* HfNbS4 [P2/m], sheet, 1 layer: rev-vdW-DF2 E_f -1.38 eV/atom
* K4Ag2SbAs [Amm2, orthorhombic]: GGA-PBE E_f -0.41 eV/atom
* PbGe5 [C2/m]: PET-OMat-S (machine-learned potential) E_f 0.13 eV/atom
* Bi2IBr [C2/m]: PBE+D3(BJ) E_f -0.56 eV/atom
* InGaAlAs3 [P3m1, trigonal]: r2SCAN+D3(BJ) (remark: doubtful: it includes the strain energy of another functional's geometry) E_f -0.45 eV/atom
* HfGe3O8 [C2/m, monoclinic]: LDA E_f -2.50 eV/atom
* 3R-TaS2 [R3m], sheet, 1 layer: MS2 (remark: doubtful: it includes the strain energy of another functional's geometry) E_f -1.10 eV/atom
* PbSnO2 [P4mm], sheet, 1 layer: LDA (remark: doubtful: it includes the strain energy of another functional's geometry) E_f -1.31 eV/atom
* BiSbTe3 [R3m, rhombohedral]: r2SCAN+D4 E_f -0.20 eV/atom
* InAlGa2AsPSb2 [Cm, monoclinic]: SevenNet-l3i5 (machine-learned potential) E_f -0.25 eV/atom
* SrTe2O6 [Cmcm]: r2SCAN+D4 (remark: doubtful: it includes the strain energy of another functional's geometry) E_f -1.67 eV/atom
* InAlO3 [Cm]: LDA (remark: doubtful: it includes the strain energy of another functional's geometry) E_f -2.54 eV/atom